Calculated properties

V2Ru (P-3m1) by r2SCAN => theoretical band gap 0.00 eV
Ni2AgSn (Ama2), (010) surface, 9.6 Å film by HSE06 => E_vac − EF 4.52 eV
Ba2UCoO6 (Fm-3m, #225), Nb_U defect, substitution level 1/4 by HSE06 => net magnetic moment of the simulation cell (spin only) 9 Bohr magnetons, largest single-site spin moment (m_max) 2.662 Bohr magnetons
HfMn4P2(100) surface (P4_2/mnm, #136), film thickness 10.1 Å by PBEsol (remark: doubtful) => net magnetic moment μ 0.41 μB/atom
IrRhNi2Al4 (R-3m) by r2SCAN+rVV10 => formation energy from the elements -0.83 eV/atom
Cu2GeS3 (Cmc21), Si substituting for Ge, 1 in 6 by HSE06 => energy of substitution -0.88 eV
PbGeN6Br2 (Pm, #6) by PBEsol => theoretical band gap 2.26 eV
rhodium triphosphide (Im-3, #204), neutral Ar_i defect, supercell size: 32 atoms, chemical potential limit: Rh-rich by r2SCAN => defect formation enthalpy ΔHf 1.24 eV
Ba4Zn6TlGaSn8 (I-42m, #121) by SOGGA11 => volume 28.4 Å^3/atom
YbRu2Si2 (I4/mmm, #139), neutral V_Si defect, 25 atoms/cell by r2SCAN => average nearest-neighbor outward relaxation at the defect site -0.086 Å, maximum atomic displacement in the host lattice 0.106 Å
Cu3Au-type MnPt3, Si_Mn defect, substitution level 1/8 by MS1 (remark: doubtful: it includes the strain energy of another functional's geometry) => energy of substitution 0.73 eV
Ba2Au3(11-20) surface (R-3m, #166), film thickness 11.9 Å by r2SCAN => E_vac − EF 2.76 eV
magnesium dicarbide (P4_2/mnm, #136) by GW (G₀W₀@r2SCAN) => theoretical band gap 4.47 eV
HfPt3S8 (C2/m, #12), Bi_Pt defect (site 2 of 2), substitution level 1/9 by rVV10 (remark: doubtful) => net magnetic moment of the simulation cell (spin only) 0.341 Bohr magnetons, largest single-site spin moment (m_max) 0.038 Bohr magnetons
MnS6F2 (C2/m, #12), ultrathin sheet, 1 layer thick by r2SCAN+D3(BJ) (remark: not the ground state) => largest single-site spin moment (m_max) 4.384 Bohr magnetons
TaV2Fe3(110) surface (P4/mmm, #123), film thickness 9.9 Å by r2SCAN => specific surface energy 2.91 J/m2
pyrite-type tin(IV) oxide (Pa-3, #205), Ge_Sn defect, substitution level 1/16 by HSE06 => theoretical maximum bandgap in the neighbourhood of the Fermi energy 2.652 eV, theoretical HOMO-LUMO energy gap ΔEHL 2.652 eV [experimental value: SnO2 (P42/mnm): band gap = 3.7 eV (n-type)]
Mn2Bi3, film with its surfaces parallel to the (0001) planes, with a thickness of about 9 Å by r2SCAN => net magnetic moment μ 1.46 μB/atom
Hf2ZrIrAu2Al3(010) surface (Amm2, #38), film thickness 17.5 Å by r2SCAN => E_vac − EF 3.67 eV
Sn7Ge2Si5 (R3m, #160), As_Ge defect (next to 1 Si and 3 Sn), substitution level 1/6 by PBEsol => D(E) averaged from about 0.4 eV below to about 0.4 eV above EF 0.207 states/eV per atom
Ba7Bi3O2 (I4/mmm, #139), neutral V_Bi defect (9-fold site), 24 atoms/cell by r2SCAN => average nearest-neighbor outward relaxation at the defect site -0.066 Å, maximum atomic displacement in the host lattice 0.467 Å
Zr3O (P6_322, #182), Ni_Zr defect, substitution level 1/18 by PBEsol => D(E) averaged from about 0.4 eV below to about 0.4 eV above EF 0.727 states/eV per atom
Au2Ag(001) surface (I4/mmm, #139), film thickness 12.3 Å by r2SCAN => average distance from each atom to its closest neighbor 2.895 Å, slab thickness between the outermost nuclei 10.32 Å, smallest interatomic separation 2.890 Å
HfTaV2Ge2 (P4mm, #99) by v2-sregTM => D(E) averaged from about 0.4 eV below to about 0.4 eV above EF 0.462 states/eV per atom